Calculated properties

wurtzite AlN, Pt_Al center, charge 0, spin 3/2, about C3v symmetry, nucleus: Pt with 4 N at 2.09 to 2.10 Å, part of the defect and with the most spin by DFT-HSE06 (remark: transition-metal guests' couplings missed their lab check; much of the isotropic part may be the PAW potential's error; the orbital term is left out, and may be large) => principal component of A(¹⁹⁵Pt) with the smallest absolute value -935 MHz, principal component of A(¹⁹⁵Pt) with the middle absolute value -935 MHz, largest-magnitude principal value of the ¹⁹⁵Pt hyperfine tensor -954 MHz, core-polarisation contribution to the ¹⁹⁵Pt Fermi-contact hyperfine constant -855 MHz
fluorine substituting for oxygen in amorphous indium gallium zinc oxide (In:Ga:Zn = 10:1:1), original O-site coordination: 1 Ga + 2 In at 1.84, 2.04 and 2.14 Å, respectively by HISS (remark: a learned potential made the glass; not checked against measurements; one site in one model) => Fermi level, counted upwards from the conduction band minimum, at which the ion takes two electrons and parts into a neutral O vacancy and a distant ion (charge +1) 0.08 eV
amorphous multicomponent oxide with In, Ga and Zn cations in a mole ratio of 2:1:3, O atom (bonded to 2 Ga and 1 Zn; 3.64 Å from the defect) at interstitial H (charge -1; as H on metal; nearest metals Zn at 1.6 Å, In at 1.9 Å, Zn at 2.4 Å, Zn at 2.5 Å and Ga at 2.9 Å) by DFT-r2SCAN (remark: such values missed their lab check; a learned potential made the glass; usually not the lowest form at this charge) => C_Q(¹⁷O) 5.32 MHz, η (EFG) 0.41
SiH3Cl* → SiH2Cl* + H* on the Si-terminated CoSi2(111) surface with 1.8 PF3/nm² preadsorbed, A = 1.12 nm² by RPBE//rev-vdW-DF2 (remark: the saddle is mainly another motion than the bond's breaking; DFT didn't follow the whole path; the reactant is unbound in this method, so this means little) => activation energy (E_a) relative to the adsorbed reactant state 0.66 eV
silicon (amorphous, hydrogenated, 10 at.% H, cell formula H12Si108), reaction Si-H + HCl → Si-Cl + H2 of one molecule with one Si-H bond, single 1.49 Å Si–H bond, a low-TS choice, attacked Si with r(Si–H) = 1.49 Å and r(Si–Si) = 2.34, 2.36, 2.37 Å, leaving H linked to 1 Si by PBE0-D3(BJ) on r²SCAN+rVV10 geometries (remark: barely checked against measurements; a learned potential made the glass; other bonds change too; probably about 0.2 eV too low, to judge by coupled cluster on molecules; the highest of 3 saddles; a higher saddle may lie on the way) => energy barrier relative to the most stable pre-reaction complex at the bond 1.18 eV
α-quartz SiO2(10-10) with 7.6 vicinal silanols per nm², reaction O-H* + Si2Cl6 → O-Si(SiCl3)Cl2* + HCl (first ligand exchange; SiCl3 = trichlorosilyl), simulation cell of area 1.31 nm² by HSE06-D3(BJ)//r²SCAN+rVV10 with a ωB97M-V cluster correction (remark: not checked against measurements) => adsorption energy prior to reaction (negative values indicate binding) -0.65 eV, reaction energy from separated reactants to separated products -0.41 eV, energy of reaction with all products still adsorbed, relative to the isolated reactants -0.47 eV, desorption energy of the gas-phase product 0.05 eV
ZrO2(-111) (monoclinic, hydroxylated, bridging OH at 4.5 nm⁻²), surface Zr atom (bonded to 6 O; 1.9 Å below the adsorbate-free surface's top heavy atom) beside reacted Ta(NMe2)5 (turned into C10H31N5Ta (with H from the slab, on O)), surface coverage 0.75 nm⁻² by r²SCAN ΔSCF on r²SCAN+rVV10 geometries (remark: its lab check passed, but had no case like this; other products may be lower; less sure for a transition metal in a compound) => Zr 3d5/2 relative binding energy (substrate line set to zero) 0.00 eV, ΔBE_initial(Zr 3d5/2) vs. substrate peak -0.03 eV, final-state term of ΔE_B(Zr 3d5/2) relative to the substrate peak 0.03 eV
gaseous PBr, name: phosphorus monobromide by binary-encounter-Bethe (BEB) theory on G0W0 levels//ωB97X-D3(BJ) (remark: not checked against measurements) => electron energy at the ionization cross section maximum 58 eV
wurtzite GaN [P63mc], Cd on Ga's site next to interstitial F, charge -1, spin 1/2, about C1 symmetry, nucleus: Cd with 4 N at 2.15 to 2.52 Å and 1 F at 2.37 Å, part of the defect, 2.52 Å from the atom with the most spin by DFT-HSE06 => site spin magnetisation (Voronoi-cell integration) 0.024 electrons, atomic s spin population ρ_s (PAW sphere) -0.008 electrons, p-orbital spin population in the atom's PAW sphere 0.011 electrons, atomic d spin population ρ_d (PAW sphere) 0.018 electrons, f-orbital spin population in the atom's PAW sphere 0.002 electrons
amorphous multicomponent oxide with In, Ga and Zn cations in a mole ratio of 3:2:1, O atom (bonded to 2 In and 2 Ga; 2.96 Å from the defect) at an O vacancy holding one H (charge +1; as H on metal; the missing O was bonded to 1 In, 1 Ga and 1 Zn; nearest metals Ga at 1.7 Å, In at 2.0 Å, Zn at 3.2 Å, Ga at 3.2 Å and In at 3.7 Å) by DFT-r2SCAN (remark: such values missed their lab check; a learned potential made the glass; includes a lasting rearrangement of the glass) => C_Q(¹⁷O) -2.97 MHz, η (EFG) 0.63
the reaction Rh(cyclo[CH2CH2CHCHCH2CHCHCH])(Cp)* → Rh(Cp)* + cyclo[CH2CH2CHCHCH2CHCHCH]* on Rh(211) by rev-vdW-DF2 (remark: this method missed its lab check; an adsorbate's ring lies on the surface, and has nearly left its metal) => activation energy (E_a) relative to the adsorbed reactant state 0.19 eV
CH3I adsorbed on Al/Cu-terminated θ-CuAl2(101) by detailed balance with unit sticking on r²SCAN+rVV10//rev-vdW-DF2 (remark: the same calculation in rev-vdW-DF2 missed its lab check on binding energies) => common logarithm of the desorption rate coefficient k_des in s⁻¹ at 200 °C 10.7, common logarithm of the desorption rate coefficient k_des in s⁻¹ at 300 °C 11.3, common logarithm of the desorption rate coefficient k_des in s⁻¹ at 400 °C 11.7